crystal; symmetry; theory; remark; result; lab value
CaBiFeTiO6; R3; r2SCAN+U; with spin-orbit coupling; energy above competing phases 42 meV/atom; -
SrThP2; R-3m; r2SCAN+rVV10; -; energy above competing phases -101 meV/atom; -
AsTe₂; C2; r2SCAN+rVV10; with spin-orbit coupling; energy above competing phases 31 meV/atom; -
AlAsTe; Pnma; r2SCAN+rVV10; -; energy above competing phases 73 meV/atom; -
Hf4Zr2Mo2ON; I4/mmm; r2SCAN; -; "energy above competing phases 55 meV/atom; states at Fermi level 0.88 per eV per atom"; -
InTh₂N; P4/nmm; r2SCAN; -; "energy above competing phases 80 meV/atom; states at Fermi level 0.45 per eV per atom"; -
ZnSiSe3; Cm; r2SCAN+rVV10; -; energy above competing phases 75 meV/atom; -
Rh₂Te; I4/mmm; r2SCAN; with spin-orbit coupling; energy above competing phases 46 meV/atom; -
orthorhombic SnS; Pnma; r2SCAN; -; "energy above competing phases 11 meV/atom; cohesive energy 3.58 eV/atom"; cohesive energy 682 kJ/mol (heats of formation)
Zn₂BaN₂; I4₁/amd; r2SCAN; -; energy above competing phases 66 meV/atom; -
orthorhombic GeS; Pnma; r2SCAN+D4; -; energy above competing phases 59 meV/atom; -
InSi₂P; Pmn2₁; r2SCAN+rVV10; -; "energy above competing phases 60 meV/atom; cohesive energy 4.07 eV/atom"; -
Cu₃As; Pmmn; r2SCAN; -; "energy above competing phases 61 meV/atom; states at Fermi level 0.19 per eV per atom"; -
Nb3Tc4Ga2; I4/mmm; r2SCAN; -; "energy above competing phases 1 meV/atom; cohesive energy 5.93 eV/atom; states at Fermi level 0.44 per eV per atom"; -
Pb2FeTaO6; I4mm; HSE06; with spin-orbit coupling; energy above competing phases 53 meV/atom; -
Ni₅SiTe₂; I4/mmm; r2SCAN+rVV10; -; "energy above competing phases -16 meV/atom; states at Fermi level 0.50 per eV per atom"; -
SnZn₂As₂I₂; P-4m2; r2SCAN+rVV10; -; energy above competing phases 1 meV/atom; -
Nb₂PbO₆; P-31m; r2SCAN; with spin-orbit coupling; energy above competing phases 34 meV/atom; -
AuCdCuSiTe₄; I-4; HSE06+D3; -; energy above competing phases 29 meV/atom; -
GeSb₂O₅; Cmc2₁; r2SCAN+rVV10; with spin-orbit coupling; energy above competing phases 61 meV/atom; -
Ac2BeO4; P21/c; r2SCAN; -; energy above competing phases 3 meV/atom; -
Ir₃Ge₂Te; Pnma; r2SCAN+rVV10; with spin-orbit coupling; energy above competing phases 159 meV/atom; -
MoSi2; P6222; r2SCAN; -; energy above competing phases 25 meV/atom; -
GaNiTa; F-43m; r2SCAN; -; energy above competing phases -2 meV/atom; -
MgGaSiAs3; Cc; r2SCAN+rVV10; -; "energy above competing phases 37 meV/atom; cohesive energy 3.52 eV/atom"; -
AgLi₂Sb; F-43m; r2SCAN+rVV10; -; energy above competing phases 2 meV/atom; -
NiSmSrO₄; I4mm; r2SCAN; -; "energy above competing phases -10 meV/atom; states at Fermi level 0.08 per eV per atom"; -
A-site-ordered quadruple perovskite Ti₄Hg₃PbO₁₂; Im-3; r2SCAN+rVV10; with spin-orbit coupling; energy above competing phases 42 meV/atom; -
Al₂Ga₂PbO₇; C2/c; r2SCAN; with spin-orbit coupling; energy above competing phases 37 meV/atom; -
RhAu₂FeO₄; R-3m; r2SCAN+U; with spin-orbit coupling; energy above competing phases 48 meV/atom; -
Ru₄Co₂V₂Ta₃TiCaSb₇; R3m; r2SCAN; -; energy above competing phases 32 meV/atom; -
Ga₄In₆Sc₂Bi₄O₂₁; Cm; r2SCAN; -; "energy above competing phases 98 meV/atom; cohesive energy 4.69 eV/atom"; -